Q: What does HSE06@PBE give for the (001) surface of NaReO4 in I41/a (8.7 Å film)?
A: The calculated band gap is 5.2 eV.

Q: What does HLE17 give for ScSbSe$_3$ in Cm?
A: The calculated band gap is 1.3 eV.

Q: What does DFT-PBEsol give for HfTiN$_2$(001) in I4$_1$/amd (film 6.5 angstroms in thickness)?
A: The calculated band gap is 0.0 eV.

Q: What does DFT-HSE06 give for Cd$_4$ZnS$_4$Se in Imm2?
A: The calculated band gap is 2.0 eV.

Task: estimate the N12-SX result for Mg$_2$C$_3$(100) in C2/m (film 14.0 angstroms in thickness).
Answer: calculated band gap 1.6 eV

Q: What does DFT-HSE06 give for SrCa$_5$Zn$_4$(101) in P4/mmm (film 10.8 angstroms in thickness)?
A: The calculated band gap is 0.0 eV.

Q: What does r2SCAN+SOC give for the (110) surface of Zn3S2Se in Cmc21 (3.8 Å film)?
A: The calculated band gap is 3.5 eV.

Q: What does DFT-HSE06 give for Sr$_2$Cu(010) in C2/m (film 4.3 angstroms in thickness)?
A: The calculated band gap is 0.0 eV.

Task: estimate the LAK result for NbCr2 in I41/amd.
Answer: calculated band gap 0.0 eV

Task: estimate the r2SCAN+D3(BJ) result for Hf2O in Pnnm.
Answer: calculated band gap 0.0 eV

Q: What does optB88-vdW give for the (100) surface of LaPtInGa2 in P4/nmm (8.8 Å film)?
A: The calculated band gap is 0.0 eV.

Task: estimate the revPBE0 result for Ge3Si3N8 in Cc.
Answer: calculated band gap 5.6 eV